{"formula": "Mn4Al11", "sg": "P-1", "case": "(001) surface", "xc": "r²SCAN", "H2 adsorption energy ΔE_ads in the molecular state from r2SCAN [eV]": -0.29}
{"formula": "β-uranium disilicide(10-11) slab", "xc": "r²SCAN", "H2 adsorption energy ΔE_ads in the molecular state from r2SCAN [eV]": -0.18}
{"formula": "Zr-Cu-Sn compound ZrCuSn", "sg": "Pnma", "case": "(101) slab", "xc": "r²SCAN", "H2 adsorption energy ΔE_ads in the molecular state from r2SCAN [eV]": -0.55}
{"formula": "Ca-Ga compound Ca2Ga3", "sg": "Fdd2", "case": "(331) slab", "xc": "r²SCAN", "H2 adsorption energy ΔE_ads in the molecular state from r2SCAN [eV]": -0.11}
{"formula": "Sb3 Sc4 Se1(01-18) slab", "sg": "R-3m", "xc": "r²SCAN", "H2 adsorption energy ΔE_ads in the molecular state from r2SCAN [eV]": -0.20}
{"formula": "Mo-Be compound MoBe12", "sg": "I4/mmm", "case": "(101) slab", "xc": "r²SCAN", "H2 adsorption energy ΔE_ads in the molecular state from r2SCAN [eV]": -0.89}
{"formula": "As1 Te1 Y2(10-14) slab", "sg": "R-3m", "xc": "r²SCAN", "H2 adsorption energy ΔE_ads in the molecular state from r2SCAN [eV]": -0.18}
{"formula": "hafnium gallium nitride Hf4GaN2", "sg": "Cmcm", "case": "(130) slab", "xc": "r²SCAN", "H2 adsorption energy ΔE_ads in the molecular state from r2SCAN [eV]": -0.38}
{"formula": "Y2PS", "sg": "R-3m", "case": "(10-14) surface", "xc": "r²SCAN", "H2 adsorption energy ΔE_ads in the molecular state from r2SCAN [eV]": -0.17}
{"formula": "B2 RhGa(110) slab", "xc": "r²SCAN", "H2 adsorption energy ΔE_ads in the molecular state from r2SCAN [eV]": -0.45}
{"formula": "scandium cobalt telluride Sc7Co2Te2", "sg": "Imm2", "case": "(011) slab", "xc": "r²SCAN", "H2 adsorption energy ΔE_ads in the molecular state from r2SCAN [eV]": -0.10}
{"formula": "gallium aluminum nitride GaAlN2", "sg": "I-42d", "case": "(110) slab", "xc": "r²SCAN", "H2 adsorption energy ΔE_ads in the molecular state from r2SCAN [eV]": -0.20}
{"formula": "rock salt neodymium monoselenide(100) slab", "sg": "Fm-3m", "xc": "r²SCAN", "H2 adsorption energy ΔE_ads in the molecular state from r2SCAN [eV]": -0.12}
{"formula": "C1 N1 Zr4(310) slab", "sg": "I4_1md", "xc": "r²SCAN", "H2 adsorption energy ΔE_ads in the molecular state from r2SCAN [eV]": -0.30}
{"formula": "bismuth iridium oxide Bi3Ir3O11", "sg": "Pn-3", "case": "(100) slab", "xc": "r²SCAN", "H2 adsorption energy ΔE_ads in the molecular state from r2SCAN [eV]": -0.79}
{"formula": "S5 Sb1 Sc6(10-1) slab", "sg": "C2/m", "xc": "r²SCAN", "H2 adsorption energy ΔE_ads in the molecular state from r2SCAN [eV]": -0.15}
{"formula": "barium strontium iridium oxide Ba2SrIrO6", "sg": "C2/m", "case": "(010) slab", "xc": "r²SCAN", "H2 adsorption energy ΔE_ads in the molecular state from r2SCAN [eV]": -0.17}
{"formula": "Sr3V2O8", "sg": "R-3m", "case": "(10-11) surface", "xc": "r²SCAN", "H2 adsorption energy ΔE_ads in the molecular state from r2SCAN [eV]": -0.09}
{"formula": "lead tin telluride PbSnTe2", "sg": "R-3m", "case": "(10-14) slab", "xc": "r²SCAN", "H2 adsorption energy ΔE_ads in the molecular state from r2SCAN [eV]": -0.07}
{"formula": "La-Cu-Sn compound LaCu5Sn", "sg": "P6_3/mmc", "case": "(0001) slab", "xc": "r²SCAN", "H2 adsorption energy ΔE_ads in the molecular state from r2SCAN [eV]": -0.12}
{"formula": "Cd4 Se3 Te1(102) slab", "sg": "I-42m", "xc": "r²SCAN", "H2 adsorption energy ΔE_ads in the molecular state from r2SCAN [eV]": -0.05}
{"formula": "manganese cobalt boride MnCoB3", "sg": "Cmcm", "case": "(131) slab", "xc": "r²SCAN", "H2 adsorption energy ΔE_ads in the molecular state from r2SCAN [eV]": -0.39}